Li$_{3}$MgZrNb$_{3}$W$_{4}$O$_{24}$ in Pmm2, orthorhombic by DFT (r2SCAN) => net magnetization 0.0 Bohr magnetons per atom
LiBaIr in P-6m2 by DFT (r2SCAN) => net magnetization 0.0 Bohr magnetons per atom